DFT results

r2SCAN+rVV10 predicts that the reaction [C6H5S]* + Ru(EtCp)2 → EtCp* + [C6H5S]Ru(EtCp) (Ru(EtCp)2 = bis(ethylcyclopentadienyl)ruthenium) at a full inhibitor layer of benzenethiol (bound by PhSH → C6H5S* + ½ H2; 5.4 per nm²) on clean Cu(111) surface (1.48 nm² surface unit cell) (remark: not checked against measurements; a surface atom is drawn up, over an unknown barrier) has an E(separated products) − E(separated reactants) of 4.28 eV.

RPBE//rev-vdW-DF2 predicts that the surface step Ru(CH2CHCH2)* + H* → Ru* + CH3CHCH2* on the Ru(0001) surface (remark: this method puts whole depositions too far uphill) has a reaction energy with each species adsorbed separately of 0.64 eV.

r2SCAN+rVV10//rev-vdW-DF2 predicts that the elementary step CH3C(O)O* + O* → CH2C(O)O* + OH* on Mo(111) (remark: not checked against measurements) has a reaction energy with each species adsorbed separately of 0.22 eV.

r2SCAN+rVV10 gives the etch step *Ti + *NH2 + HF(g) → *Ti-F + NH3(g) (HF turning NH2 into NH3; once the site has reacted with 2 HF) on bare (100) facet of TiN (surface unit cell of 1.16 nm²) (remark: not checked against measurements; its electronic state is in doubt) a reaction energy with products still adsorbed, relative to the separated reactants of -2.11 eV and an energy change on desorption of the gaseous product of 1.47 eV.

r2SCAN+rVV10 predicts that the reaction O-H* + Ru(EtCp)2 → O-Ru(EtCp)* + EtCpH (Ru(EtCp)2 = bis(ethylcyclopentadienyl)ruthenium) at a full inhibitor layer of 3-hexyne (bound by hexyne + H* → C6H11*; 2.7 per nm²) on non-crystalline TiO2 with 4.1 surface OH groups per square nanometer (1.46 nm² surface unit cell) (remark: not checked against measurements; one patch of a glass that a learned potential made) has an energy change of reaction from isolated reactants to adsorbed products of 2.23 eV.

rev-vdW-DF2//r2SCAN+rVV10 predicts that the reaction SiH2Cl* + H* → SiH2* + HCl(g) (elimination from an adsorbed fragment; the group's Cl leaves with the other site's H, and its Si atom bonds to that site) at neighbouring atoms of two dimers in one row (Ge-SiH2Cl and Ge-H) on H-terminated Si(001)-(2×1) except at the reaction site (surface cell area 2.36 nm²) (remark: not checked against measurements) has a reaction energy to the separated products of 1.69 eV, a ΔE_rxn (adsorbed products, before desorption) of 1.49 eV and a ΔE_des of the gaseous product of 0.20 eV.

optB88-vdW//rev-vdW-DF2 gives SiF3I_ads → SiF2I_ads + F_ads on silicon-terminated TaSi2(10-12) (remark: not checked against measurements) a reaction energy with each species adsorbed separately of -0.55 eV.

r2SCAN+rVV10 predicts that the reaction [C4H12NSi]* + Ru(C6H6)(chd) → [C4H12NSi]Ru(C6H6)* + chd (Ru(C6H6)(chd) = (benzene)(1,3-cyclohexadiene)ruthenium) at a full inhibitor layer of bis(dimethylamino)dimethylsilane (bound by SiMe2(NMe2)2 + H* → SiC4H12N* + C2H7N; 0.7 per nm²) on amorphous SiO2 with a methylated surface, used as a model of SiOCH, having 2.8 Si-CH3 and 1.4 OH per square nanometer (1.45 nm² surface unit cell) (remark: not checked against measurements; one patch of a glass that a learned potential made; the slab may have a lower form) has an E(separated products) − E(separated reactants) of 2.21 eV.

optB88-vdW//r2SCAN+rVV10 predicts that the reaction [C4H10O3P]* + Mo(cht)(CO)3 → [C4H10O3P]Mo(cht)(CO)2* + CO (Mo(cht)(CO)3 = tricarbonyl(cycloheptatriene)molybdenum) at a full inhibitor layer of butylphosphonic acid (bound by BuPO3H2 + OH* → PC4H10O3* + H2O; 5.4 per nm²), less one molecule per cell, on non-crystalline Al2O3 with 7.2 surface OH groups per square nanometer (1.11 nm² surface unit cell) (remark: not checked against measurements; one patch of a glass that a learned potential made; the reference layer relaxed to a lower form; the separated products may be too high; the slab has a lower form) has an E(separated products) − E(separated reactants) of 1.70 eV.

rev-vdW-DF2 gives the dissociation of adsorbed NH into adsorbed H and N on the Hf/N-terminated HfN(100) surface (remark: not checked against measurements; the program warned about an electronic state) a reaction energy with each species adsorbed separately of 0.97 eV.

optB88-vdW//rev-vdW-DF2 predicts that SiOC(CH3)(CHC(CH3)(O))_ad → acac_ad + Si_ad on nickel (111) (acac: acetylacetonate) (remark: not checked against measurements) has a reaction energy with each species adsorbed separately of 0.34 eV.

optB88-vdW//r2SCAN+rVV10 gives the reaction N-H* + HfCp(NMe2)3 → N-Hf(C5H5)(NMe2)2* + HNMe2 (HfCp(NMe2)3 = (cyclopentadienyl)tris(dimethylamido)hafnium) at a full inhibitor layer of butyltrihydroxysilane (bound by Si(nBu)(OH)3 + NH2* → SiC4H11O3* + NH3; 3.4 per nm²), less one molecule per cell, on amorphous Si3N4, surface groups: 4.3 NH2/nm² + 4.3 NH/nm² (1.16 nm² surface unit cell) (remark: not checked against measurements; its edge-sharing tetrahedra may be unusually reactive; one patch of a glass that a learned potential made; the reference layer relaxed to a lower form; the slab has a lower form) an energy change of reaction from isolated reactants to adsorbed products of 0.93 eV and an E(separated products) − E(separated reactants) of 0.61 eV.

optB88-vdW//rev-vdW-DF2 predicts that *MoO2(NH2) → *MoO(NH)(OH) on β-Mo2N(001) (Mo/N termination) (remark: this method puts whole depositions too far uphill) has a reaction energy with each species adsorbed separately of 0.71 eV.

r2SCAN+rVV10 gives the reaction OH* + EtSH → SEt* + H2O (surface group's replacement) on hexagonal La2O3(0001) hydroxylated to 10.0 OH/nm² (surface cell area 1.20 nm²) (remark: not checked against measurements; the product isn't quite the equation's) an E(separated products) − E(separated reactants) of -0.22 eV, an energy change from separated reactants to products still adsorbed on the surface of -0.85 eV and a ΔE_des of the gaseous product of 0.63 eV.

rev-vdW-DF2 gives the reaction SiCl2CH2CHCH2* → SiClCH2CHCH2* + Cl* on Si-terminated IrSi(011) (axes b < a < c) (remark: not checked against measurements) a reaction energy with each species adsorbed separately of -0.55 eV.

PBE0-D3(BJ) on r2SCAN+rVV10 geometries gives the reaction Si-O + HCl → Si-Cl + H-O of one molecule with one Si-O bond in silicon oxycarbide (amorphous, 9 at% C, 0 at% H, model formula Si42C10O64) (site selected as typical, Si–O distance 1.63 Å, first shell of 4 O for the attacked Si and 2 Si for the leaving O, Si–O–Si = 134°) (remark: the same calculation in r2SCAN+rVV10 missed its lab check on reaction energies; the glass is a bond-switching model; the attacked bond doesn't fully break) a product-state energy with the free molecule plus empty glass as the zero of energy (negative = more stable) of 1.01 eV.

optB88-vdW//rev-vdW-DF2 gives SiHF2* → SiHF* + F* on Rh(111) (remark: not checked against measurements) a reaction energy with each species adsorbed separately of 1.02 eV.

r2SCAN+rVV10//rev-vdW-DF2 gives SiHCl2* -> SiCl2* + H* on RhSi(011) with the MnP structure, Si-terminated, in the b < a < c setting (remark: not checked against measurements) a reaction energy with each species adsorbed separately of -0.17 eV.

RPBE//r2SCAN+rVV10 gives the reaction H* + H* → H2(g) (recombinative desorption) at the two atoms of one dimer (Si-H and C-H) on hydrogen-terminated Si(001)-2×1 surface (surface cell area 2.36 nm²) (remark: not checked against measurements) a reaction energy to the separated products of 1.99 eV, a ΔE_rxn (adsorbed products, before desorption) of 2.00 eV and a ΔE_des of the gaseous product of -0.02 eV.

rev-vdW-DF2 predicts that the reaction Rh(C2H4)2(Cp)* → Rh(cyclo[CCHCHCHCH])(C2H4)2* + H* on Al/Rh-terminated RhAl(110) (remark: this method puts whole depositions too far uphill) has a reaction energy with each species adsorbed separately of -1.04 eV.

RPBE//rev-vdW-DF2 gives the reaction AlH(CH3)2I* + TaI4* → Al(CH3)2I* + TaHI4* on Al-terminated Al3Ta(110) (remark: this method puts whole depositions too far uphill) a reaction energy with each species adsorbed separately of 0.13 eV.

rev-vdW-DF2//r2SCAN+rVV10 gives the reaction [C7H18NSi]* + Hf(NMe2)4 → NMe2* + [C7H18NSi]Hf(NMe2)3* (Hf(NMe2)4 = tetrakis(dimethylamido)hafnium) at a full inhibitor layer of (diethylamino)trimethylsilane (bound by SiMe3(NEt2) → SiC7H18N* + ½ H2; 2.0 per nm²) on bare W(110) (1.48 nm² cell) (remark: not checked against measurements) an energy change of reaction from isolated reactants to adsorbed products of 0.36 eV.

optB88-vdW//rev-vdW-DF2 predicts that the decomposition of adsorbed MoO(OH)Cl2 to adsorbed MoO2Cl2 and adsorbed H on the silicon-terminated (10-11) face of hexagonal MoSi2 (remark: this method puts whole depositions too far uphill) has a reaction energy with each species adsorbed separately of -0.73 eV.

optB88-vdW//r2SCAN+rVV10 gives the reaction OH* + BuNH2 → C4H10N* + H2O (BuNH2 = butylamine) on amorphous HfO2 with 6.7 OH per nm² (1.19 nm² cell) (remark: not checked against measurements; one patch of a glass that a learned potential made) an energy change of reaction from isolated reactants to adsorbed products of -0.40 eV, an E(separated products) − E(separated reactants) of 0.47 eV and a gaseous product desorption energy of 0.86 eV.

optB88-vdW//rev-vdW-DF2 predicts that the reaction MoH2(Cp)* → MoH2* + (Cp)* on Si-terminated Mo3Si(110) (remark: this method puts whole depositions too far uphill) has a reaction energy with each species adsorbed separately of 1.65 eV.

r2SCAN+rVV10//rev-vdW-DF2 gives the reaction Ta(HI)NI* → TaNI* + HI* on N-terminated ε-TaN(10-11) (remark: this method puts whole depositions too far uphill) a reaction energy with each species adsorbed separately of -0.22 eV.

rev-vdW-DF2 predicts that the reaction Al(EtCp)(CH3)2* → Al(CH3)2* + (EtCp)* on Al/Co-terminated CoAl(110) (remark: this method puts whole depositions too far uphill) has a reaction energy with each species adsorbed separately of 0.01 eV.

rev-vdW-DF2 gives the reaction SiH4* + Br* → SiH3* + HBr* on Si-terminated C54-TiSi2(111) (remark: not checked against measurements; a pose with a barely broken bond is lower) a reaction energy with each species adsorbed separately of 0.72 eV.

rev-vdW-DF2 gives Ni(CH3NC(CH3)NCH2)* → Ni* + CH3NC(CH3)NCH2* on Ni/Si-terminated NiSi(111) (remark: this method puts whole depositions too far uphill) a reaction energy with each species adsorbed separately of 0.20 eV.

RPBE//rev-vdW-DF2 predicts that the step Al(Me-amd)(CH3)_ad → Al(Me-amd)_ad + CH3_ad on the Al/Ni-terminated NiAl(110) slab (Me-amd: N,N'-dimethylacetamidinate) (remark: this method puts whole depositions too far uphill) has a reaction energy with each species adsorbed separately of 0.31 eV.

RPBE//rev-vdW-DF2 predicts that decomposition of adsorbed IrCl(CO) to adsorbed IrCl and adsorbed CO on the Ir(111) surface (remark: this method puts whole depositions too far uphill) has a reaction energy with each species adsorbed separately of -0.58 eV.

r2SCAN+rVV10 predicts that the reaction Cl* + H* → HCl(g) (recombinative desorption; both atoms leave one Si atom) with both atoms from the first of two neighbouring top atoms that aren't dimerised (SiH-Cl and GeH-H) on H-terminated Si(001)-(2×1) except at the reaction site (surface cell area 2.36 nm²) (remark: not checked against measurements) has a reaction energy to the separated products of 2.35 eV, a ΔE_rxn (adsorbed products, before desorption) of 2.09 eV and a ΔE_des of the gaseous product of 0.26 eV.